Simulation summary

Fe solute at the Σ3 (111)[11̄0] STGB in fcc Cu, on an Cu site in the boundary plane, one solute per 0.66 nm² by r²SCAN (remark: this method missed its lab check) => energy change on moving the solute from a substitutional site in bulk Cu to the segregation site 0.04 eV
La impurity at the coincidence-matched Cu(111)/Ta(110) (bcc) heterointerface, interface of 14:10 surface cells, lattices rotated 10.2° relative to each other, Ta strain components 3.1% and -2.7%, one Cu atom per 0.78 nm² replaced by the solute at 3.1 Å from the interface by r²SCAN (remark: not checked against measurements; an idealized interface, with no sites tried inside the Ta) => energy change on moving the solute from a substitutional site in bulk Cu to the segregation site -0.72 eV